Simulation summary

Q: What does RPBE at r2SCAN's lattice give for a C–Ge defect pair ($\mathrm{C_{N}}$–$\mathrm{Ge_{Al}}$) in AlN (aluminum nitride) (charge 0, Cs symmetry, atom: the defect's C, with 1 Ge and 3 Al as neighbours)?
A: The single-atom (Einstein) wavenumber (stiffest axis, with all other atoms held) is 807 cm-1.